DFT results

Task: estimate the DD-RSH-CAM result for an erbium atom occupying a magnesium lattice site in cubic Mg$_{3}$CdTe$_{4}$ in P-43m, #215 (ordered alloy).
Answer: nearest-neighbour Er–Te distance, charge state +1 2.93 Å, magnitude of the Er displacement from its lattice site for defect charge +1 0.01 Å, nearest-neighbour Er–Te distance, charge state -1 2.96 Å and magnitude of the Er displacement from its lattice site for defect charge -1 0.34 Å